Computed values

1. Sr2TiRuO6 (Fm-3m), La_Sr defect, sublattice concentration 1/8: r²SCAN substitutional energy -1.78 eV
2. rocksalt CdSe, Lu_Cd defect, sublattice concentration 1/16: PET-MAD-S 1.6 (machine-learned potential) substitutional energy -3.47 eV
3. Cd5ZnS4Se2 (Pmm2), Hg_Cd defect (next to 2 S and 2 Se), sublattice concentration 1/20: HSE substitutional energy 0.99 eV
4. Pt3Ge2Si2 (P-1), Ga_Ge defect, sublattice concentration 1/10: r²SCAN substitutional energy -0.30 eV
5. Pt6AuGa (P4/mmm), Hg substituting for Au, 1 in 4: PET-OMAD-S (machine-learned potential) substitutional energy -0.13 eV
6. AgCu3Al12 (Fmmm), Au_Cu defect (next to 4 Ag and 8 Al), sublattice concentration 1/6: HSE substitutional energy -0.30 eV
7. Hf4RhPd3 (Pm), Au_Pd defect (site 2 of 3), sublattice concentration 1/12: GGA-PBEsol substitutional energy 0.34 eV
8. Ca2RuZn3 (R-3m), Li_Ca defect, sublattice concentration 1/8: r²SCAN substitutional energy 0.18 eV